formula	space group	method	result
C10H11BrO3	Cc	r2SCAN+rVV10	dNN(C–H) 1.08 angstrom; dNN(C–O) 1.36 angstrom; dNN(C–Br) 1.96 angstrom
CaLaCu	Cmcm	r²SCAN	nearest-neighbour Cu–Cu distance 2.68 angstrom; dNN(La–Cu) 3.02 angstrom; dNN(Ca–Cu) 3.38 angstrom
As3SI7	Cm	r2SCAN+rVV10	dNN(As–S) 2.36 angstrom; dNN(As–I) 2.66 angstrom
TlScI4	C2/m	r2SCAN+rVV10	dNN(Sc–I) 2.85 angstrom; dNN(Tl–I) 3.43 angstrom
CsMnGaF6	Imma	r2SCAN+U	dNN(Ga–F) 1.87 angstrom; dNN(Mn–F) 2.07 angstrom; dNN(Cs–F) 3.08 angstrom
V4ReRu	P4/mmm	r²SCAN	nearest-neighbour V–V distance 2.58 angstrom; dNN(V–Ru) 2.59 angstrom; dNN(V–Re) 2.60 angstrom
Th3Ni4Si4	Immm	r²SCAN	dNN(Ni–Si) 2.30 angstrom; dNN(Th–Ni) 3.02 angstrom
ScMn2Ga4	I4/mmm	r²SCAN	nearest-neighbour Ga–Ga distance 2.57 angstrom; nearest-neighbour Mn–Mn distance 2.60 angstrom; dNN(Sc–Ga) 2.76 angstrom
K2MgPa2Se6	C2/m	r2SCAN+rVV10	dNN(Mg–Se) 2.79 angstrom; dNN(Pa–Se) 2.86 angstrom; dNN(K–Se) 3.28 angstrom
Nb3Ru3Ir2	Pmmm	r²SCAN	dNN(Nb–Ru) 2.63 angstrom; dNN(Nb–Ir) 2.74 angstrom
BaIrB	Cmce	r²SCAN	dNN(Ir–B) 2.08 angstrom; dNN(Ba–B) 3.29 angstrom
C16H13N3O5S	P-1	r2SCAN+rVV10	dNN(H–N) 1.03 angstrom; dNN(C–H) 1.08 angstrom; dNN(O–N) 1.23 angstrom; dNN(C–N) 1.33 angstrom; nearest-neighbour C–C distance 1.38 angstrom; dNN(O–S) 1.46 angstrom
BaSrZnTe3	Pnma	r2SCAN+rVV10	dNN(Zn–Te) 2.63 angstrom; dNN(Sr–Te) 3.39 angstrom; dNN(Ba–Te) 3.41 angstrom
Ca2Cu3Si2	C2/m	r²SCAN	dNN(Cu–Si) 2.42 angstrom; dNN(Ca–Si) 3.03 angstrom
V3Mo2Cr	Cmmm	r²SCAN	dNN(V–Cr) 2.57 angstrom; dNN(V–Mo) 2.61 angstrom
Fe2HfAl	P4/mmm	r²SCAN	dNN(Fe–Al) 2.65 angstrom; dNN(Fe–Hf) 2.65 angstrom
Co4AlGe3	R3	r²SCAN	dNN(Co–Ge) 2.34 angstrom; dNN(Co–Al) 2.41 angstrom
CoVTe4	P2/m	r2SCAN+rVV10	dNN(Co–Te) 2.54 angstrom; dNN(V–Te) 2.69 angstrom
Ce6Mg23Si	Fm-3m	r²SCAN	dNN(Ce–Si) 2.97 angstrom; nearest-neighbour Mg–Mg distance 2.98 angstrom
Cu3Ag	C2/m	r²SCAN	nearest-neighbour Cu–Cu distance 2.48 angstrom; dNN(Cu–Ag) 2.63 angstrom
Sr2AgIn4Al3	P-4m2	r²SCAN	dNN(In–Al) 2.69 angstrom; dNN(Ag–In) 2.79 angstrom; dNN(Sr–In) 3.53 angstrom
Mg12Zn2In5	C2/m	r²SCAN	dNN(Mg–Zn) 2.74 angstrom; dNN(Mg–In) 2.87 angstrom; nearest-neighbour Mg–Mg distance 2.92 angstrom; dNN(Zn–In) 2.93 angstrom
SrBe2Si2O7	Pmn2_1	r²SCAN	dNN(Be–O) 1.60 angstrom; dNN(Si–O) 1.61 angstrom; dNN(Sr–O) 2.62 angstrom
MoIr3Al2	P4/mmm	r²SCAN	dNN(Ir–Al) 2.57 angstrom; dNN(Mo–Ir) 2.76 angstrom